Formula & Symmetry & Case & Theory & Remark & Smallest-magnitude principal value of the ¹³C hyperfine tensor [MHz] & ¹³C hyperfine principal value A$_2$ (intermediate in magnitude) [MHz] & Principal ¹³C hyperfine coupling constant of largest magnitude [MHz] & Core-polarization contribution to the ¹³C isotropic hyperfine coupling constant [MHz] \\
\hline
4H-SiC & P6$_3$mc, No. 186 & aluminum-for-silicon substitution paired with hydrogen at an interstitial site, 4H polytype, charge -1, spin 1/2, on the quasi-cubic site of Si, about Cs symmetry, nucleus: C with 4 Si at 1.88 to 1.91 Å, 2.3 Å from the atom with the most spin & HSE06 & this charge is never the stable one & 13.6 & 13.8 & 25.2 & -3.06 \\